When Rh (space group No. 225) (fully relaxed (111)[1$\bar{1}$0] shear deformation) is calculated with r2SCAN meta-GGA, the shortest Rh–Rh bond length at peak stress among bonds present in the unstrained crystal is 2.6 angstrom and the longest Rh–Rh bond length at peak stress (bonds as defined in the unstrained crystal) is 2.89 angstrom.